Relaxed structures from a DFT study of the reaction WBr5* → WBr4* + Br* on Si-terminated tetragonal WSi2(112) precovered with 5.6 Br per nm²

They can include metastable forms and reference structures, such as a clean host or a free molecule. Learned potentials proposed many of the starting structures, and made any amorphous part.

A slab (Br7Si60W24), relaxed in rev-vdW-DF2 with the first 48 atoms held:
91
Lattice="12.8777 0 0 -3.2607 9.6582 0 0 0 25" pbc="T T F"
Si 3.079 3.092 6
Si 9.518 3.092 6
Si -0.154 6.311 6
Si 6.285 6.311 6
Si 3.051 9.531 6
Si 9.49 9.531 6
Si 5.51 2.3 6.67
Si 11.949 2.3 6.67
Si 2.276 5.519 6.67
Si 8.715 5.519 6.67
Si -0.957 8.739 6.67
Si 5.482 8.739 6.67
W 1.479 1.485 7.322
W 7.918 1.485 7.322
W 4.685 4.705 7.322
W 11.124 4.705 7.322
W 1.451 7.924 7.322
W 7.89 7.924 7.322
Si 3.887 0.671 7.973
Si 10.326 0.671 7.973
Si 0.654 3.89 7.973
Si 7.093 3.89 7.973
Si 3.86 7.109 7.973
Si 10.299 7.109 7.973
Si 3.085 3.098 8.643
Si 9.524 3.098 8.643
Si -0.148 6.317 8.643
Si 6.29 6.317 8.643
Si 3.057 9.537 8.643
Si 9.496 9.537 8.643
W 5.493 2.283 9.294
W 11.932 2.283 9.294
W 2.26 5.503 9.294
W 8.699 5.503 9.294
W -0.973 8.722 9.294
W 5.465 8.722 9.294
Si 1.462 1.468 9.946
Si 7.901 1.468 9.946
Si 4.668 4.688 9.946
Si 11.107 4.688 9.946
Si 1.435 7.907 9.946
Si 7.874 7.907 9.946
Si 3.893 0.676 10.616
Si 10.332 0.676 10.616
Si 0.66 3.896 10.616
Si 7.099 3.896 10.616
Si 3.866 7.115 10.616
Si 10.304 7.115 10.616
W 9.484 9.53 11.249
W 3.075 3.098 11.257
W 9.528 3.086 11.28
W -0.153 6.312 11.261
W 6.285 6.32 11.25
W 3.053 9.538 11.261
Si 5.513 2.299 11.87
Si 2.266 5.517 11.878
Si 8.728 5.518 11.87
Si 5.465 8.738 11.883
Si -0.957 8.752 11.871
Si 11.935 2.286 12.044
Si 11.146 4.701 12.741
Si 1.44 1.474 12.792
Si 7.89 1.482 12.789
Si 4.651 4.686 12.767
Si 1.418 7.911 12.791
Si 7.861 7.901 12.756
W 3.913 0.69 13.139
W 7.093 3.921 13.131
W 3.873 7.131 13.131
W 10.307 7.14 13.141
W 10.322 0.639 13.199
W 0.731 3.957 13.192
Si 3.077 3.057 13.849
Si 6.209 6.284 13.844
Si 9.422 3.239 13.856
Si -0.215 6.327 13.861
Si 3.005 9.514 13.866
Si 9.465 9.502 13.855
Si 5.498 2.416 14.482
Si 2.3 5.663 14.483
Si 8.579 5.766 14.484
Si 5.461 8.77 14.51
Si -0.993 8.889 14.486
Si 10.854 1.896 15.218
Br -0.059 3.15 15.623
Br 5.519 2.381 16.743
Br 2.284 5.628 16.748
Br 8.634 5.733 16.74
Br 5.31 8.412 16.74
Br -1.029 8.88 16.749
Br 10.115 1.946 17.318
